First-principles data

compound; space group; method; result
Ni2AlSi; Fm-3m; r2SCAN; "volumetric mass density 6.42 g/cc; cohesive energy 4.93 eV per atom; DOS(EF) 0.281 per eV per atom"
NiS; Fm-3m; r2SCAN; magnetic moment 0.00 μB per atom
triclinic Ti5O8; P1; r2SCAN+U; "shear modulus G 77 GPa; modulus of elasticity 193 GPa"
monoclinic Ga7C; C2/m; r2SCAN; volume per atom 18.1 Å³/atom